compound; system; functional; remark; result
decomposition of surface-bound SiCl3CH3 to surface-bound CH3 and SiCl3 on silicon-terminated tetragonal MoSi2(112); -; optB88-vdW//rev-vdW-DF2; not checked against measurements; ΔEr (each adsorbed species calculated separately) -1.08 eV
BI2* → BI* + I* on Cu(111); -; RPBE//rev-vdW-DF2; not checked against measurements; ΔEr (each adsorbed species calculated separately) -0.72 eV
reaction RuO(dmpd)* → Ru(dmpd)* + O* on Ru(10-11); dmpd: 2,4-dimethylpentadienyl; rev-vdW-DF2; this method puts whole depositions too far uphill; ΔEr (each adsorbed species calculated separately) -0.50 eV
Si(100)-(2×1), with one Br on each dimer atom; "etch step (*Si)SiBr3 → *SiBr + SiBr2(g) (SiBr2 leaving; once the site has reacted with 2 HBr), 1.18 nm² cell"; HSE06-D3(BJ)//r2SCAN+rVV10 with a ωB97M-V cluster correction; "r2SCAN+rVV10 missed its lab check on desorption; includes the strain of a crowded layer"; "ΔE to the separated products 0.60 eV; energy change on desorption of the gaseous product 0.57 eV"
a-SiO2 with a surface OH coverage of 4.1 per nm²; "reaction O-H* + RuCp2 → O-Ru(C5H5)* + CpH (RuCp2 = bis(cyclopentadienyl)ruthenium) at a full inhibitor layer of acetic acid (bound by AcOH + OH* → C2H3O2* + H2O; 3.4 per nm²), 1.45 nm² supercell"; HSE06-D3(BJ)//r2SCAN+rVV10; "not checked against measurements; one patch of a glass that a learned potential made; the slab has a lower form"; energy of the adsorbed products relative to the separated reactants 2.09 eV
clean (100)-oriented TiN surface; reaction TiCl4 → TiCl3* + Cl*, 1.16 nm² supercell; optB88-vdW//r2SCAN+rVV10; "not checked against measurements; the path was followed in a higher electronic state"; energy of the adsorbed products relative to the separated reactants -2.97 eV
dissociation of adsorbed CH3CCHC into adsorbed CH2CCHC and H on the Ni/Si-terminated NiSi(111) surface; -; r2SCAN+rVV10//rev-vdW-DF2; not checked against measurements; ΔEr (each adsorbed species calculated separately) 0.05 eV
reaction Co(CO)* → Co* + CO* on Co/Si-terminated CoSi(100) precovered with 13.7 Si per nm²; surface cell area 1.17 nm²; RPBE//rev-vdW-DF2; "this method puts whole depositions too far uphill; an adsorbed state may be short-lived"; ΔEr (each adsorbed species calculated separately) 1.37 eV
clean C54-TiSi2(001) surface; reaction Mo(NtBu)2(NMe2)2 → Mo(NtBu)(NMe2)2* + NtBu* (Mo(NtBu)2(NMe2)2 = bis(tert-butylimido)bis(dimethylamido)molybdenum), 1.57 nm² supercell; RPBE//r2SCAN+rVV10; "not checked against measurements; other bonds change too; the slab has a lower form"; reaction energy from the separated reactants to the adsorbed products, with the surface annealed -0.80 eV
a-TiO2 with a surface OH coverage of 4.1 per nm²; "reaction O-H* + MoO2Cl2 → O-MoO2Cl* + HCl at a full inhibitor layer of butylphosphonic acid (bound by BuPO3H2 + OH* → PC4H10O3* + H2O; 3.4 per nm²), less one molecule per cell,, 1.46 nm² supercell"; ωB97M-V//r2SCAN+rVV10; "not checked against measurements; one patch of a glass that a learned potential made; the reference layer relaxed to a lower form; the separated products may be too high"; net reaction energy with reactants and products at infinite separation 1.16 eV
otherwise clean Ge(001)-2×1 with one B atom at the other end of the first atom's dimer; reaction H* + H* → H2(g) (recombinative desorption) at neighbouring atoms of two dimers in one row (Ge-H and Ge-H), 2.56 nm² surface cell; r2SCAN+rVV10; not checked against measurements; "E_rxn to fully separated products 1.09 eV; pre-desorption reaction energy (to adsorbed products) 1.05 eV; ΔE_des of the gaseous product 0.03 eV"
Mo((CH3)3CNH)(NH2)* → Mo(NH2)* + (CH3)3CNH* on the Mo/N-terminated β-Mo2N(001) surface; -; RPBE//rev-vdW-DF2; "this method puts whole depositions too far uphill; the program warned about an electronic state"; ΔEr (each adsorbed species calculated separately) 1.13 eV
a-SiCN:H (39 at.% H, Si36N22C28H54); reaction Si-CH3 + CH3OH → Si-OCH3 + CH4 of one molecule with one Si-CH3 bond, typical-bond average, N = 3; PBE0-D3(BJ) on r2SCAN+rVV10 geometries; "the same calculation in r2SCAN+rVV10 missed its lab check on reaction energies; the glass is a bond-switching model"; energy of reaction (referenced to the free gas and pristine glass, with the byproduct desorbed to the gas phase, negative when favorable) -1.23 eV
amorphous HfO2 with 6.7 OH per nm²; "reaction Ru(tmm)(CO)3 → Ru(tmm)(CO)2* + CO (Ru(tmm)(CO)3 = tricarbonyl(trimethylenemethane)ruthenium) at a full inhibitor layer of butylphosphonic acid (bound by BuPO3H2 + OH* → PC4H10O3* + H2O; 3.3 per nm²), less one molecule per cell,, 1.19 nm² cell"; r2SCAN+rVV10; "not checked against measurements; one patch of a glass that a learned potential made"; "energy of the adsorbed products relative to the separated reactants 0.92 eV; net reaction energy with reactants and products at infinite separation 1.04 eV"
cyclo[C(CHCH2)CHCH(O)CHCHCH]* → cyclo[C(CCH2)CHCH(O)CHCHCH]* + H* on Mo(111); -; RPBE//rev-vdW-DF2; not checked against measurements; ΔEr (each adsorbed species calculated separately) 0.06 eV
a-Al2O3 with a surface OH coverage of 7.2 per nm²; reaction O-H* + SiHCl3 → O-SiCl3* + H2, 1.11 nm² supercell; r2SCAN+rVV10; "not checked against measurements; one patch of a glass that a learned potential made; other bonds change too; the slab has a lower form"; "energy of the adsorbed products relative to the separated reactants -1.37 eV; net reaction energy with reactants and products at infinite separation -1.35 eV; gaseous product desorption energy 0.01 eV"
PO(a) → O(a) + P(a) dissociation step on the Al-terminated Al3Ta(110) facet; -; optB88-vdW//rev-vdW-DF2; not checked against measurements; ΔEr (each adsorbed species calculated separately) -1.56 eV
reaction of Al(CH3)* with H* forming Al* and CH4* on Al/Ni-terminated NiAl(110); -; optB88-vdW//rev-vdW-DF2; this method puts whole depositions too far uphill; ΔEr (each adsorbed species calculated separately) 0.61 eV
a-Si3N4 slab terminated by NH2 (4.3 nm⁻²) and NH (4.3 nm⁻²); "reaction N-H* + HfCp(NMe2)3 → N-Hf(C5H5)(NMe2)2* + HNMe2 (HfCp(NMe2)3 = (cyclopentadienyl)tris(dimethylamido)hafnium) at a full inhibitor layer of butylamine (bound by BuNH2 → C4H11N*; 1.7 per nm²), 1.16 nm² supercell"; rev-vdW-DF2//r2SCAN+rVV10; "not checked against measurements; its edge-sharing tetrahedra may be unusually reactive; one patch of a glass that a learned potential made; the separated products may be too high; the slab has a lower form"; net reaction energy with reactants and products at infinite separation -0.47 eV
reaction HiPr-amd* → iPr-amd* + H* on Al/Co-terminated CoAl(110); HiPr-amd: N,N'-diisopropylacetamidine, iPr-amd: N,N'-diisopropylacetamidinate; optB88-vdW//rev-vdW-DF2; "not checked against measurements; the program warned about an electronic state"; ΔEr (each adsorbed species calculated separately) -0.63 eV
fluorinated β-phase Ga2O3(010) with 11.6 F per square nanometre; ligand transfer F* + Al(C2H5)3 → C2H5* + AlF(C2H5)2, which hands C2H5 to a top Ga atom (originally bonded to 3 F and 2 O), 1.37 nm² surface cell; rev-vdW-DF2//r2SCAN+rVV10; "not checked against measurements; the surface is metastable, as it has a lower form"; "reaction energy ΔE = E(separated products) − E(separated reactants) -1.44 eV; ΔE_rxn (separated reactants → adsorbed products, before desorption) -2.84 eV; energy change on desorption of the gaseous product 1.40 eV"
OH-terminated a-MoO3 (4.1 OH/nm²) as a model for molybdenum native oxide; reaction O-H* + Mo(NMe2)4 → O-Mo(NMe2)3* + HNMe2 (Mo(NMe2)4 = tetrakis(dimethylamido)molybdenum), 1.46 nm² supercell; rev-vdW-DF2//r2SCAN+rVV10; "not checked against measurements; its electronic state is in doubt; one patch of a glass that a learned potential made"; net reaction energy with reactants and products at infinite separation -2.61 eV
Cu2O(100) with a bridging OH density of 5.6 nm⁻², as a model of the native oxide on Cu; "reaction [C4H12NSi]* + Ru(tmm)(CO)3 → [C4H12NSi]Ru(tmm)(CO)2* + CO (Ru(tmm)(CO)3 = tricarbonyl(trimethylenemethane)ruthenium) at a full inhibitor layer of bis(dimethylamino)dimethylsilane (bound by SiMe2(NMe2)2 + H* → SiC4H12N* + C2H7N; 1.4 per nm²), less one molecule per cell,, 1.43 nm² supercell"; optB88-vdW//r2SCAN+rVV10; not checked against measurements; "energy of the adsorbed products relative to the separated reactants 0.47 eV; net reaction energy with reactants and products at infinite separation 0.82 eV"
a-SiOCN containing 11 at.% H (Si40O40N18C10H14 cell); reaction Si-C + NH3 → Si-NH2 + H-C of one molecule with one Si-C bond, Si–C scission at a site chosen as representative, 1.88 Å bond, target Si bound to 2 O, 1 N and 1 C, leaving-group C to 2 H and 2 Si at 106°, 106° and 129° to the cleaved bond; r2SCAN+rVV10; "this method missed its lab check on reaction energies; the glass is a bond-switching model"; energy of the product minus that of the free molecule plus the empty glass 0.85 eV
reaction NiCl2* + SiI3* → NiCl* + SiClI3* on Ni-terminated δ-Ni2Si(100) (axes b < a < c); -; r2SCAN+rVV10//rev-vdW-DF2; this method puts whole depositions too far uphill; ΔEr (each adsorbed species calculated separately) 1.35 eV
dissociation of adsorbed HCN into adsorbed CN and H on the Hf/N-terminated HfN(100) surface; -; rev-vdW-DF2; "not checked against measurements; the program warned about an electronic state"; ΔEr (each adsorbed species calculated separately) -0.39 eV
dissociation of adsorbed EtCpH into adsorbed EtCp and H on Ir(211); EtCpH: 1-ethylcyclopentadiene; rev-vdW-DF2; not checked against measurements; ΔEr (each adsorbed species calculated separately) -0.32 eV
elementary step MoOI3* + * → MoI3* + O* on Mo3Si(110) with Si termination; -; optB88-vdW//rev-vdW-DF2; this method puts whole depositions too far uphill; ΔEr (each adsorbed species calculated separately) -0.13 eV
SiCl3N(CH3)2(ads) → SiCl2N(CH3)2(ads) + Cl(ads) on TiSi(210) (Si termination, b < c < a setting); -; r2SCAN+rVV10//rev-vdW-DF2; not checked against measurements; ΔEr (each adsorbed species calculated separately) -1.35 eV
Ta(NH2)Br* dissociation to Ta(NH2)* + Br* over ε-TaN(10-11) with N termination; -; optB88-vdW//rev-vdW-DF2; this method puts whole depositions too far uphill; ΔEr (each adsorbed species calculated separately) 0.14 eV
reaction Hacac* → acac* + H* on Sc/Si-terminated ScSi(010) (axes c < a < b); Hacac: acetylacetone (enol), acac: acetylacetonate; optB88-vdW//rev-vdW-DF2; "not checked against measurements; the program warned about an electronic state"; ΔEr (each adsorbed species calculated separately) -0.82 eV
dimer-reconstructed Ge(100)-(2×1) surface with each dimer atom capped by one Br; etch step (*Ge)2(*GeBr)GeBr → the surface without it + GeBr2(g) (GeBr2 leaving, with its neighbour's Br), 1.28 nm² surface cell; RPBE//r2SCAN+rVV10; "r2SCAN+rVV10 missed its lab check on desorption; for the first to leave a perfect terrace"; "ΔE to the separated products 1.69 eV; energy change on desorption of the gaseous product -0.28 eV"